crystal & symmetry & theory & permittivity at 633 nm (ε1) & permittivity at 633 nm (ε2) \\
\hline
MgZn₄Sn & F4̄3m & DFT-r2SCAN & -48 & 19 \\
Ru₂Ir₃ & P2₁/m & DFT-r2SCAN & 0.74 & 37 \\